Task: estimate the HSE06+BSE result for AgNa3Cs2F6 in #5.
Answer: binding energy of the lowest zero-momentum exciton 2.221 eV

Q: What does HSE06+BSE give for NaAg2AlF6 in Fm-3m?
A: The binding energy of the lowest zero-momentum exciton is 2.176 eV.

Task: estimate the G0W0+BSE result for beta-Cr2P2O7 (remark: not the ground state).
Answer: binding energy of the lowest zero-momentum exciton 4.822 eV

Q: What does HSE06+BSE give for RbC2O2 in #12?
A: The binding energy of the lowest zero-momentum exciton is 3.191 eV.

Task: estimate the HSE06+BSE result for PbK2Se2O8 in #166.
Answer: binding energy of the lowest zero-momentum exciton 1.548 eV, energy of the first bright exciton 4.116 eV and real part of the complex refractive index at 589 nm with excitonic effects 1.934

Q: What does HSE06+BSE give for NbLaCa2O6 in #146 (-2% biaxial strain in the (0001) plane) (remark: doubtful)?
A: The binding energy of the lowest zero-momentum exciton is 1.072 eV, the energy of the first bright exciton is 4.653 eV and the real part of the complex refractive index at 589 nm with excitonic effects is 2.140.

Task: estimate the G0W0+BSE result for SnF2 in #12.
Answer: binding energy of the lowest zero-momentum exciton 0.533 eV, energy of the first bright exciton 3.292 eV and real part of the complex refractive index at 589 nm with excitonic effects 2.219

Task: estimate the HSE06+BSE result for KHO in P21.
Answer: binding energy of the lowest zero-momentum exciton 1.004 eV and real part of the complex refractive index at 589 nm with excitonic effects 1.697
Experimentally, KHO (P21/m) has a refractive index of 1.497 (at 589 nm, greatest principal value).

Q: What does HSE06+BSE give for NbInO4 in #30?
A: The binding energy of the lowest zero-momentum exciton is 0.734 eV, the energy of the first bright exciton is 4.411 eV and the real part of the complex refractive index at 589 nm with excitonic effects is 2.234.

Task: estimate the HSE06+BSE result for Lu2C3N6 in #155 (remark: doubtful).
Answer: binding energy of the lowest zero-momentum exciton 0.857 eV, energy of the first bright exciton 4.143 eV and real part of the complex refractive index at 589 nm with excitonic effects 2.103

Task: estimate the HSE06+BSE result for MgRbH2F in #123.
Answer: binding energy of the lowest zero-momentum exciton 0.630 eV, energy of the first bright exciton 4.290 eV and real part of the complex refractive index at 589 nm with excitonic effects 1.895

Q: What does G0W0+BSE give for GaCl2I in C2/m?
A: The binding energy of the lowest zero-momentum exciton is 1.454 eV, the energy of the first bright exciton is 4.014 eV and the real part of the complex refractive index at 589 nm with excitonic effects is 1.831.

Q: What does HSE06+BSE give for GaScF6 in #148?
A: The binding energy of the lowest zero-momentum exciton is 2.709 eV, the energy of the first bright exciton is 6.859 eV and the real part of the complex refractive index at 589 nm with excitonic effects is 1.564.

Task: estimate the HSE06+BSE result for Nb2InK3O8 in #164.
Answer: binding energy of the lowest zero-momentum exciton 1.446 eV, energy of the first bright exciton 4.534 eV and real part of the complex refractive index at 589 nm with excitonic effects 1.886

Task: estimate the HSE06+BSE result for Nb2LuK3O8 in #164 (remark: doubtful).
Answer: binding energy of the lowest zero-momentum exciton 1.959 eV, energy of the first bright exciton 4.127 eV and real part of the complex refractive index at 589 nm with excitonic effects 1.853

Q: What does HSE06+BSE give for GeS2 in #152 (-0.75% biaxial strain in the (0001) plane)?
A: The binding energy of the lowest zero-momentum exciton is 0.360 eV, the energy of the first bright exciton is 2.740 eV and the real part of the complex refractive index at 589 nm with excitonic effects is 2.807.
Measurements on unstrained GeS2 (amorphous) find a refractive index of 2.2 (at 589 nm).

Q: What does HSE06+BSE give for TeO2 in #43 (at 15 GPa)?
A: The binding energy of the lowest zero-momentum exciton is 0.353 eV, the energy of the first bright exciton is 4.679 eV and the real part of the complex refractive index at 589 nm with excitonic effects is 2.477.
In the lab, TeO2 (paratellurite, P41212) at ambient pressure shows a refractive index of 2.41 (single crystal).

Task: estimate the HSE06+BSE result for rocksalt SrO (-0.5% uniaxial strain along [110]).
Answer: binding energy of the lowest zero-momentum exciton 0.431 eV, energy of the first bright exciton 4.436 eV and real part of the complex refractive index at 589 nm with excitonic effects 2.070
Experimentally, unstrained SrO (Fm-3m) has a refractive index of 1.871 (at 589 nm).

Q: What does HSE06+BSE give for RbK2ReO4 in I-4 (+1.6% biaxial strain in the (001) plane)?
A: The binding energy of the lowest zero-momentum exciton is 2.716 eV.

Task: estimate the HSE06+BSE result for Y2CaO4 in #227.
Answer: binding energy of the lowest zero-momentum exciton 0.732 eV and real part of the complex refractive index at 589 nm with excitonic effects 1.932

Task: estimate the HSE06+BSE result for BaHSCl in #186.
Answer: binding energy of the lowest zero-momentum exciton 1.188 eV and real part of the complex refractive index at 589 nm with excitonic effects 2.006

Q: What does HSE06+BSE give for monoclinic AlNbO4 in C2/m (+3% uniaxial strain along [010], other dimensions held)?
A: The binding energy of the lowest zero-momentum exciton is 1.131 eV, the energy of the first bright exciton is 4.303 eV and the real part of the complex refractive index at 589 nm with excitonic effects is 2.094.

Task: estimate the HSE06+BSE result for ThO2 in Fm-3m (at 6 GPa) (remark: doubtful).
Answer: binding energy of the lowest zero-momentum exciton 0.508 eV and real part of the complex refractive index at 589 nm with excitonic effects 2.190
Experimentally, ThO2 (Fm-3m) at ambient pressure has a refractive index of 2.105 (single crystal, at 589.3 nm, immersion).

Task: estimate the G0W0+BSE result for double perovskite WCaBa2O6 in #225.
Answer: binding energy of the lowest zero-momentum exciton 0.880 eV and real part of the complex refractive index at 589 nm with excitonic effects 2.194

Q: What does HSE06+BSE give for Sc2SbAsO6 in #160 (-1.6% biaxial strain in the (10-10) plane)?
A: The binding energy of the lowest zero-momentum exciton is 0.566 eV, the energy of the first bright exciton is 4.764 eV and the real part of the complex refractive index at 589 nm with excitonic effects is 2.204.

Task: estimate the HSE06+BSE result for WAl2Ba3O9 in #164.
Answer: binding energy of the lowest zero-momentum exciton 0.804 eV and real part of the complex refractive index at 589 nm with excitonic effects 2.144

Task: estimate the HSE06+BSE result for CaZr2TeO8 in Cmmm (+1.5% biaxial strain in the (001) plane).
Answer: binding energy of the lowest zero-momentum exciton 0.756 eV and real part of the complex refractive index at 589 nm with excitonic effects 2.061

Task: estimate the HSE06+BSE result for Mg3ZnSi2O8 in R-3m.
Answer: binding energy of the lowest zero-momentum exciton 0.637 eV and real part of the complex refractive index at 589 nm with excitonic effects 1.754

Task: estimate the HSE06+BSE result for SnLiRbCl6 in #149 (at 2 GPa).
Answer: binding energy of the lowest zero-momentum exciton 1.727 eV, energy of the first bright exciton 3.199 eV and real part of the complex refractive index at 589 nm with excitonic effects 1.882

Task: estimate the HSE06+BSE result for LiZnBiF6 in P3.
Answer: binding energy of the lowest zero-momentum exciton 1.167 eV, energy of the first bright exciton 5.536 eV and real part of the complex refractive index at 589 nm with excitonic effects 1.841

Task: estimate the G0W0+BSE result for MgH4O2Br2 in C2/m.
Answer: binding energy of the lowest zero-momentum exciton 0.755 eV, energy of the first bright exciton 6.911 eV and real part of the complex refractive index at 589 nm with excitonic effects 1.671

Task: estimate the HSE06+BSE result for MgSiO3 in C2/m.
Answer: binding energy of the lowest zero-momentum exciton 0.919 eV, energy of the first bright exciton 5.996 eV and real part of the complex refractive index at 589 nm with excitonic effects 1.701
As measured, MgSiO3 (clinoenstatite) has a refractive index of 1.66 (at 589 nm, single listed index).